{"formula": "non-crystalline InGaZnO4", "case": "O atom (neighbours Zn at 1.95 Å (which has 4 O), Zn at 2.04 Å (4 O), In at 2.13 Å (5 O), In at 2.38 Å (6 O); 2.61 Å from the defect) at interstitial H (charge 0; as H on metal; nearest metals Zn at 1.7 Å, In at 1.9 Å, Ga at 2.8 Å, Zn at 2.8 Å and In at 2.9 Å)", "xc": "r²SCAN", "remark": "a learned potential made the glass; the structure isn't a minimum in HSE06; this form is never the stable one in HSE06", "A_iso(¹⁷O) [MHz]": -12.7, "oxygen-17 principal hyperfine parameter A of smallest magnitude [MHz]": -0.8, "oxygen-17 principal hyperfine parameter A of intermediate magnitude [MHz]": -0.8, "largest-magnitude ¹⁷O A-tensor principal component [MHz]": -36.6}